optB88-vdW//rev-vdW-DF2 gives Al(N(CH3)2)I2 adsorbed on Al/Cu-terminated θ-CuAl2(101) (remark: the same calculation in rev-vdW-DF2 missed its lab check on binding energies) a harmonic Gibbs free energy of adsorption at 10 Pa and 200 °C of -0.91 eV, a harmonic Gibbs free energy of adsorption at 10 Pa and 300 °C of -0.62 eV and a harmonic Gibbs free energy of adsorption at 10 Pa and 400 °C of -0.33 eV.
r2SCAN+rVV10//rev-vdW-DF2 predicts that CH3C(CH2)NH2 adsorbed on Ni/Si-terminated NiSi(010) (axes b < a < c) (remark: the same calculation in rev-vdW-DF2 missed its lab check on binding energies) has a harmonic Gibbs free energy of adsorption at 10 Pa and 200 °C of -1.31 eV, a harmonic Gibbs free energy of adsorption at 10 Pa and 300 °C of -1.01 eV and a harmonic Gibbs free energy of adsorption at 10 Pa and 400 °C of -0.70 eV.
optB88-vdW//rev-vdW-DF2 gives Al(CH3CH(CH2)CH3)3 adsorbed on Al/Cu-terminated η2-CuAl(001) (axes b < c < a) (remark: the same calculation in rev-vdW-DF2 missed its lab check on binding energies; a pose with a barely broken bond is lower; some starts fell apart, so it may be short-lived) a harmonic Gibbs free energy of adsorption at 10 Pa and 200 °C of -0.24 eV, a harmonic Gibbs free energy of adsorption at 10 Pa and 300 °C of 0.06 eV and a harmonic Gibbs free energy of adsorption at 10 Pa and 400 °C of 0.36 eV.
r2SCAN+rVV10//rev-vdW-DF2 gives Al(C2H5)F2(ads) on Ni2Al3(10-11) with Al termination (remark: the same calculation in rev-vdW-DF2 missed its lab check on binding energies) a harmonic Gibbs free energy of adsorption at 10 Pa and 200 °C of -1.25 eV, a harmonic Gibbs free energy of adsorption at 10 Pa and 300 °C of -0.97 eV and a harmonic Gibbs free energy of adsorption at 10 Pa and 400 °C of -0.70 eV.
r2SCAN+rVV10//rev-vdW-DF2 predicts that cyclo[CH2CH2CH2CH2CH2] adsorbate on Al-terminated D023-ZrAl3(110) (remark: the same calculation in rev-vdW-DF2 missed its lab check on binding energies) has a harmonic Gibbs free energy of adsorption at 10 Pa and 200 °C of 0.75 eV, a harmonic Gibbs free energy of adsorption at 10 Pa and 300 °C of 0.97 eV and a harmonic Gibbs free energy of adsorption at 10 Pa and 400 °C of 1.20 eV.
r2SCAN+rVV10//rev-vdW-DF2 predicts that CH3C(CH2)OH(ads) on NiAl(100) with Al termination (remark: the same calculation in rev-vdW-DF2 missed its lab check on binding energies) has a harmonic Gibbs free energy of adsorption at 10 Pa and 200 °C of -1.17 eV, a harmonic Gibbs free energy of adsorption at 10 Pa and 300 °C of -0.89 eV and a harmonic Gibbs free energy of adsorption at 10 Pa and 400 °C of -0.61 eV.
optB88-vdW//rev-vdW-DF2 predicts that CH3CH2CH2CH3/RuAl(110) with mixed Al/Ru termination (remark: the same calculation in rev-vdW-DF2 missed its lab check on binding energies) has a harmonic Gibbs free energy of adsorption at 10 Pa and 200 °C of 0.41 eV, a harmonic Gibbs free energy of adsorption at 10 Pa and 300 °C of 0.64 eV and a harmonic Gibbs free energy of adsorption at 10 Pa and 400 °C of 0.87 eV.
r2SCAN+rVV10//rev-vdW-DF2 gives cyclo[CH(CH3)CH2CH2CH2CH2] adsorbed on Ir(100) (remark: the same calculation in rev-vdW-DF2 missed its lab check on binding energies) a harmonic Gibbs free energy of adsorption at 10 Pa and 200 °C of 0.15 eV, a harmonic Gibbs free energy of adsorption at 10 Pa and 300 °C of 0.41 eV and a harmonic Gibbs free energy of adsorption at 10 Pa and 400 °C of 0.66 eV.